Simulation summary

Q: What does LDA give for zinc selenide (ZnSe) (uniaxial [001] strain of +3%, laterally clamped)?
A: The energy relative to the unstrained cell is 5.660 meV/atom and the uniaxial stress, positive in tension is 2.789 GPa.

Q: What does r2SCAN+D3(BJ)-ATM give for stannite Cu2CdGeTe4 (uniaxial [001] strain of +1.6%, laterally clamped)?
A: The energy relative to the unstrained cell is 1.558 meV/atom and the uniaxial stress, positive in tension is 1.098 GPa.